{"compound": "HgZn5Se2Te4", "space_group": "P3m1", "method": "DFT-PBEsol", "remark": "doubtful: the gap is so narrow that the bands may be inverted", "CBM effective mass [mₑ]": 0.05}
{"compound": "MgZnO2", "space_group": "P3m1", "system": "+0.8% uniaxial strain along [0001]", "method": "PBE+D3", "CBM effective mass [mₑ]": 0.26}